Fe3Co3Ni (#107), (110) surface, 3.5 Å film by DFT-PBEsol -> work function 4.65 eV